r2SCAN+rVV10 predicts that the ligand transfer F* + SiCl(CH3)3 → Cl* + SiF(CH3)3, which hands Cl to a top Hf atom (originally bonded to 5 F and 1 O) on a-HfO2 with 6.7 F/nm² (in-plane supercell area: 1.19 nm2) (remark: one patch of a glass that a learned potential made; the surface is metastable, as it has a lower form) has a bond length of the newly formed Cl–Hf bond in the product state of 2.35 Å.